DFT results

compound, symmetry, theory, formation energy [eV/atom], experiment
HgCl2, Pnma, "r²SCAN+rVV10, corrected for spin-orbit coupling", -0.8, "formation enthalpy -55 kcal/mol (HgCl2 type, 298 K)"
NaYTe4O10, P42/nbc, PBE0, -1.6, -